Simulation summary

Fe₃Co₃PdNi₅ (Pmm2, orthorhombic), pressure: 16 GPa / AM05 / net spin moment 1.34 Bohr magnetons per atom
Cs₃RbRhO₄ (Cm, monoclinic), +5.4% [010]/[100] shear strain / PBEsol+SOC / net spin moment 0.33 Bohr magnetons per atom
YRu₃Ni₂ (P6/mmm, hexagonal), in the YFe₃Ni₂ lattice / DFT (PBEsol) / net spin moment 0.00 Bohr magnetons per atom
Cs₂LiCrH₆ (P3̄m1, trigonal), ferromagnetic configuration / vdW-DF2 / net spin moment 0.30 Bohr magnetons per atom